crystal; case; functional; remark; result
a-Al₂O₃ slab with 7.2 surface OH per nm²; "reaction O-[C3H9Si]* + MoO2Br2 → O-MoO2Br* + [C3H9Si]Br at a full inhibitor layer of (dimethylamino)trimethylsilane (bound by SiMe3(NMe2) + H* → SiC3H9* + C2H7N; 2.7 per nm²), less one molecule per cell,, 1.11 nm² cell"; r²SCAN+rVV10; "one patch of a glass that a learned potential made; the slab has a lower form"; "net Bader charge of the reacting O atom at the TS -1.37 e; net Bader charge of the reacting Si atom at the TS 2.85 e; net Bader charge of the reacting Mo atom at the TS 2.51 e; net Bader charge of the reacting Br atom at the TS -0.61 e"
a-SiO₂ slab with 4.1 surface OH per nm²; "reaction O-H* + Ru(tmm)(CO)3 → O-Ru(CO)3(tmm·H)* (Ru(tmm)(CO)3 = tricarbonyl(trimethylenemethane)ruthenium) at a full inhibitor layer of butylphosphonic acid (bound by BuPO3H2 + OH* → PC4H10O3* + H2O; 3.4 per nm²), less one molecule per cell,, 1.45 nm² cell"; r²SCAN+rVV10; "one patch of a glass that a learned potential made; the slab has a lower form"; "net Bader charge of the reacting O atom at the TS -1.52 e; net Bader charge of the reacting H atom at the TS 0.29 e; net Bader charge of the reacting Ru atom at the TS 0.97 e; net Bader charge of the reacting C atom at the TS -0.18 e"
bare a-HfO₂; reaction Hf(NEtMe)4 → Hf(NEtMe)3* + NEtMe* (Hf(NEtMe)4 = tetrakis(ethylmethylamido)hafnium), 1.19 nm² cell; r²SCAN+rVV10; "crowded by its periodic images; one patch of a glass that a learned potential made"; "net Bader charge of the reacting O atom at the TS -1.33 e; net Bader charge of the reacting N atom at the TS -1.22 e"